First-principles data

According to DFT (PBE), B2 CoFe (Pm-3m) has a formation energy of -0.07 eV/atom. At the DFT-LDA level, the (001) facet of FeSi-type CoSi (8.8 Å film) (remark: doubtful: it includes the strain energy of another functional's geometry) shows a surface energy γ of 2.37 J/m^2.